First-principles data

Q: What does a test of r2SCAN+U's magnetic order (no splitting calculated) give for BiFe2SbO6 (R3) (remark: not an altermagnet)?
A: The mean altermagnetic spin-splitting energy calculated with the HSE06 hybrid functional is 0.000 eV.

Q: What does r2SCAN+rVV10 give for Sb2Po (P-3m1)?
A: The atomic volume is 33.0 Å^3/atom.

Q: What does DFT (r2SCAN) give for Cu6Ni2Al3GeS12 (I-4)?
A: The theoretical density is 3.97 g/cm3, the formation energy with respect to competing phases is 21 meV per atom, the cohesion energy is 4.14 eV atom⁻¹ and the DOS(EF) is 0.12 per eV per atom.

Q: What does r2SCAN+U give for NiIn2O5 (P-1)?
A: The formation enthalpy is -1.40 eV atom⁻¹.